sphalerite (zinc sulfide), vacancy-mediated cadmium diffusion on the zinc sublattice, path: the lowest for long-range travel, charge -2 by DFT (PBEsol) (remark: a rival form or path lies close; not checked against measurements) => lowest eigenvalue of the saddle-point elastic dipole tensor relative to the orientation-averaged ground state (positive for lattice expansion) -5.2 eV, middle principal value of the elastic dipole difference between the transition state and the orientational average of the ground state, positive for expansion -1.2 eV, highest principal value of the activation elastic dipole tensor (saddle point minus orientation-averaged ground state, positive for expansion) 2.1 eV
wurtzite ZnO in P63mc, Pd migration by the interstitial mechanism, path: the lowest for long-range travel within one plane, charge +1 by r2SCAN meta-GGA (remark: a rival form or path lies close; the supercell may bias an open shell's anisotropy; not checked against measurements) => lowest eigenvalue of the saddle-point elastic dipole tensor relative to the orientation-averaged ground state (positive for lattice expansion) -2.4 eV, middle principal value of the elastic dipole difference between the transition state and the orientational average of the ground state, positive for expansion -1.4 eV, highest principal value of the activation elastic dipole tensor (saddle point minus orientation-averaged ground state, positive for expansion) 5.8 eV
α-alumina in No. 167, Hf$_{\mathrm{i}}$ migration, path: the lowest for long-range travel along one line, charge +2 by HSE06 hybrid DFT (remark: not checked against measurements) => lowest eigenvalue of the saddle-point elastic dipole tensor relative to the orientation-averaged ground state (positive for lattice expansion) -12.4 eV, middle principal value of the elastic dipole difference between the transition state and the orientational average of the ground state, positive for expansion 1.8 eV, highest principal value of the activation elastic dipole tensor (saddle point minus orientation-averaged ground state, positive for expansion) 13.7 eV
cubic scandium oxide, vacancy-mediated zirconium diffusion on the scandium sublattice, path: the lowest for long-range travel, charge -2 by DFT (PBEsol) (remark: a rival form or path lies close; not checked against measurements) => lowest eigenvalue of the saddle-point elastic dipole tensor relative to the orientation-averaged ground state (positive for lattice expansion) -17.8 eV, middle principal value of the elastic dipole difference between the transition state and the orientational average of the ground state, positive for expansion -1.8 eV, highest principal value of the activation elastic dipole tensor (saddle point minus orientation-averaged ground state, positive for expansion) 3.6 eV